Q: What does r2SCAN+U give for FeLuTeO6 (space group P-31c)?
A: The site-averaged Fe spin moment (incl. induced contributions) is 5 Bohr magnetons.

Q: What does r2SCAN+rVV10 give for Ta4Pd3Te16 (space group C2/m)?
A: The absorption cross section per unit volume of a small sphere in water from 400 to 700 nm is 16 μm²/μm³ and the absorption cross section per unit volume of a small sphere in water from 700 to 1350 nm is 5.0 μm²/μm³.

Task: estimate the r2SCAN+rVV10 result for SnRbS3 (space group P-1).
Answer: electron density-of-states effective mass 0.90 m_0, NC (300 K) 2.1e+19 cm^-3, energy difference between the first and second conduction bands 0.76 eV, effective hole mass 2.3 m_0, valence-band density-of-states effective mass 2.8 m_0 and effective density of states in the valence band at 300 K 1.2e+20 cm^-3

Q: What does r2SCAN shifted to the HSE06 gap + spin-orbit coupling give for Rb2UO2F4 (space group C2/m)?
A: The E_onset (direct absorption, α = 1/μm) is 5.95 eV, the calculated excess of the optical onset over the energy gap is 1.23 eV, the E_onset (direct absorption, α = 10/μm) is 6.42 eV, the optical absorption coefficient for vertical transitions at a wavelength of 589 nm is 0.00 per μm and the ideal solar conversion efficiency of a 0.5 micron thick PV cell without phonon-assisted absorption is 0.0 %.